Simulation summary

Sr3PdP4 [Immm]; OFR2 (remark: doubtful: it includes the strain energy of another functional's geometry); formation energy: -1.01 eV atom⁻¹
La3Ag3Zn8 [C2/m]; DFT-r2SCAN; lattice constant a: 14.40 angstrom; unit-cell parameter b: 8.970 angstrom; c-axis length: 4.544 angstrom
Lu3NiGa2In2Ge [Amm2]; PET-OMat-S (machine-learned potential); transverse elastic wave velocity in the polycrystal: 2.301 km/s; Debye temperature from elastic constants: 279.0 K
NpO [Fm-3m]; DFT-PBEsol; K0: 202 GPa
Ga4Al3Sb7 [P1]; PBE0; computed maximum bandgap in the neighbourhood of the Fermi energy: 1.871 eV; computed ε(lowest unoccupied) − ε(highest occupied): 1.871 eV
Zr3TiO8 [Pm]; DFT-r2SCAN (remark: doubtful: the cell and its end members may not have kept one structure); mixing enthalpy with respect to Pnma TiO2 and Pnma ZrO2: 27.65 meV atom⁻¹
CsTaCl6 (cesium hexachlorotantalate) [C2/m]; vdW-DF-C09 (remark: doubtful: it relaxed to a cell whose proportions differ from the given one's by over 8%); computed band gap: 2.31 eV
Pb4MgSe4S [I4]; WC (remark: doubtful: it includes the strain energy of another functional's geometry); mixing enthalpy with respect to I4 Pb4MgS5 and I4 Pb4MgSe5: -1.964 meV atom⁻¹